Formula, Symmetry, System, Theory, Work function [eV]
Ca1 Ir3 Si7, R-3c, "(10-11) face, IrSi-terminated, with Ca beneath", r2SCAN meta-GGA, 3.96
N2 Zr5, C2/c, "(100) face, Zr-terminated, with N beneath", r2SCAN meta-GGA, 2.99
Nb3S4, P63/m, "(11-20) surface, ending in S over Nb", r2SCAN meta-GGA, 5.08
Ga5 Ir1 U1, P4/mmm, "(001) face, terminated by a half-occupied layer of Ir, with 2 Ga beneath", r2SCAN meta-GGA, 4.49
Sr2Nb5O9, P4/mmm, "(001) surface, ending in 2 O over Nb", r2SCAN meta-GGA, 2.99
cubic Laves phase YNi2, -, "(311) face, terminated by a half-occupied layer of Ni, with Y beneath", r2SCAN meta-GGA, 3.44
Co1 Ga8 Tb2, P4/mmm, "(100) face, Tb2CoGa3-terminated, with 5 Ga beneath", r2SCAN meta-GGA, 3.61
Ba11In6O3, I4/mcm, "(101) surface, ending in 2 Ba over Ba and In", r2SCAN meta-GGA, 2.28
B6 Sc1 Ta4, Cmmm, "(010) face, B-terminated, with Ta, Ta, B and B beneath", r2SCAN meta-GGA, 4.89
O1 Zr4, R-3, "(0001) face, terminated by 3 Zr, with O and 3 Zr beneath", r2SCAN meta-GGA, 4.30
Gd2Co7-type La2Ni7, -, "(01-12) face, La-terminated, with 2 Ni beneath", r2SCAN meta-GGA, 2.93
rhombohedral B4C, -, "(0001) face, terminated by 3 B, with C beneath", r2SCAN meta-GGA, 5.01